{"compound": "Tl3SeCl", "space_group": "P3m1, trigonal", "method": "r2SCAN+rVV10", "ΔEf [eV/atom]": -0.63}
{"compound": "AgLiTe2", "space_group": "Pnma, orthorhombic", "method": "HSE06", "theoretical smallest direct gap [eV]": 1.32}
{"compound": "InPd5Se", "space_group": "P4/mmm, tetragonal", "method": "r2SCAN", "mean absorption cross section per unit volume of a small sphere in water at wavelengths from 700 to 1350 nm [μm² per μm³]": 3.6, "mean absorption cross section per unit volume of a small sphere in water at wavelengths from 400 to 700 nm [μm² per μm³]": 17.9}
{"compound": "CdZr2C", "space_group": "P63/mmc, hexagonal", "method": "r2SCAN", "magnetization M [μB/atom]": 0.00}